Q: What does r²SCAN give for Zn4GaPS4 [I-4]?
A: The mean atomic volume is 20 Å3/atom.

Q: What does r2SCAN+rVV10 give for HgSnF6 [R-3]?
A: The mean atomic volume is 15 Å3/atom.

Q: What does r2SCAN with spin-orbit coupling give for Hg3Ga2Te5Br2 [Amm2]?
A: The VB-edge spin splitting Δv from r2SCAN is 65 meV, the r2SCAN Rashba coefficient αR at the valence band maximum is 1.64 eV Å, the uniaxial share of the spin texture around the valence band maximum, calculated with r2SCAN is 96 %, the r2SCAN overall share of valence-band-edge spins along a single axis is 95 % and the r2SCAN spin splitting at the conduction band minimum is 44 meV.

Q: What does r2SCAN+rVV10 give for BaCdSbP [P4/nmm]?
A: The spectral width of the hyperbolic region is 1.20 eV, the CIELAB chroma is 10, the lightness L* is 60, the redness (a*) is 1, the yellowness (b*) is -10 and the minimum plasma frequency over polarization directions is 0.22 eV.

Task: estimate the rev-vdW-DF2 result for In2(NO2)Cl5 [P1].
Answer: mean atomic volume 23 Å3/atom

Q: What does r2SCAN+rVV10 give for NbO2Br [Cm]?
A: The net magnetization is 0.0 μB/atom.

Task: estimate the HSE result for WSbAsO6 [Pc].
Answer: theoretical Eg (direct) 2.80 eV

Task: estimate the isotropic Eliashberg theory in PBEsol result for LaSb3 [Pm-3m].
Answer: superconducting transition temperature from isotropic Eliashberg theory 4.9 K